Computed values

MgZnY4Sc2N2 (I4/mmm)
functional: optB86b-vdW
remark: doubtful: the cell and its end members may not have kept one structure
energy of mixing from MgY2ScN and ZnY2ScN in the P4/mmm structure: 7.974 meV/atom